Computed values

cesium cobalt chloride (Cs₃Co₂Cl₉) [P3̄m1, no. 164] by r2SCAN+U+rVV10 -> calculated band gap 0.00 eV
rubidium manganese iron selenide (Rb₃MnFeSe₄) [Cmm2, no. 35] by r²SCAN -> calculated band gap 1.28 eV
NP₂V₆ [P6̄2m, no. 189] by r²SCAN -> calculated band gap 0.00 eV
F₂HPS [P2₁/c, no. 14] by r2SCAN+D4 -> calculated band gap 4.94 eV
I₂NbO₄Ta [P2₁/m, no. 11] by HSE -> calculated band gap 1.49 eV
BH₂NaO₁₂S₃ [P1, no. 1] by HSE -> calculated band gap 8.24 eV
AsCa₂N₃ [C2/m, no. 12] by HSE -> calculated band gap 1.62 eV
cerium cobalt silicide (CeCo₂Si₂) [I4/mmm, no. 139] by GGA-PBE -> calculated band gap 0.00 eV; vs lab value: band gap 0 eV (a metal, no gap)